Simulation summary

Q: What does r²SCAN give for intermetallic LaMg4Ga2 (Cmmm, #65)?
A: The volume-normalized absorption cross section of a small nanosphere in water (400–700 nm) is 13 μm²/μm³ and the volume-normalized absorption cross section of a small nanosphere in water (700–1350 nm) is 4.7 μm²/μm³.

Task: estimate the r²SCAN result for SrMg2Ir2 (I4/mmm).
Answer: interband imaginary permittivity ε″ at 3 eV 14 and interband imaginary permittivity ε″ at 5 eV 5.3

Task: estimate the r²SCAN result for intermetallic FePd2Cu (I4/mmm, #139).
Answer: ΔEf -0.17 eV per atom

Q: What does r²SCAN give for intermetallic CaMg11Pd (C2/m, #12)?
A: The ρλ figure of merit along the worst transport axis is 14.2 ×10⁻¹⁶ Ω m².